Calculated properties

compound & case & method & remark & result \\
\hline
(101) face of α-cristobalite (SiO$_{2}$) bearing 4.9 single silanols (≡Si–OH) per square nanometre & reaction O-H* + In(acac)3 → O-In(acac)2* + Hacac (first ligand exchange), 1.63 nm² cell & HSE06-D3(BJ)//r²SCAN+rVV10 with a ωB97M-V cluster correction & not checked against measurements & reactant E$_{ad}$ (negative for exothermic adsorption) -1.57 eV; reaction energy from separated reactants to separated products -0.58 eV; ΔE (separated reactants → adsorbed products, before desorption) -1.52 eV; desorption energy of the gas-phase product 0.94 eV \\
silicon (100) surface in the 2×1 reconstruction with one fluorine atom at each end of every dimer & etch step (*Si)2SiF2 + Cl2(g) → (*Si)SiClF2 + *SiCl (Cl2 breaking the Si-Si back bond; once the site has reacted with 1 F2), 1.18 nm² cell & HSE06-D3(BJ)//r²SCAN+rVV10 with a CCSD(T) cluster correction & not checked against measurements & initial-state adsorption energy E$_{ad}$ (negative for binding) -0.21 eV \\